First-principles data

## lithium tin antimonide (Li<sub>12</sub>SnSb<sub>3</sub>) [Pm-3m, cubic]
r²SCAN results
phonon-limited resistivity at 300 K: 46.6 μΩ cm

## yttrium aluminum iodide (Y<sub>2</sub>Al<sub>2</sub>I) [P6<sub>3</sub>/mmc, hexagonal]
GGA-PBEsol results
phonon-limited resistivity at 300 K: 28.5 μΩ cm

## Ti2NbB4 [Immm]
r²SCAN results
phonon-limited resistivity at 300 K: 13.1 μΩ cm

## Nb2GaC MAX phase [P63/mmc]
r²SCAN results
phonon-limited resistivity at 300 K: 23.9 μΩ cm

## Ca4Cd3H [I-4m2]
GGA-PBEsol results
phonon-limited resistivity at 300 K: 24.7 μΩ cm

## B2 LuPd
r²SCAN results
phonon-limited resistivity at 300 K: 8.0 μΩ cm

## thorium zirconium boride (Th<sub>2</sub>Zr<sub>3</sub>B<sub>10</sub>) [P6/mmm, hexagonal]
r²SCAN results
phonon-limited resistivity at 300 K: 10.7 μΩ cm

## Zr6CoSn2 [P-62m]
r²SCAN results
phonon-limited resistivity at 300 K: 64.1 μΩ cm

## ScRuTe [F-43m]
r²SCAN results
phonon-limited resistivity at 300 K: 40.9 μΩ cm

## Ca<sub>2</sub>Pd<sub>2</sub>Zn intermetallic [Immm, orthorhombic]
GGA-PBEsol results
phonon-limited resistivity at 300 K: 8.3 μΩ cm

## niobium gallium germanide (NbGaGe) [Fdd2, orthorhombic]
r²SCAN results
phonon-limited resistivity at 300 K: 20.6 μΩ cm

## Ta3GaB4 [P-6m2]
GGA-PBEsol results
phonon-limited resistivity at 300 K: 11.1 μΩ cm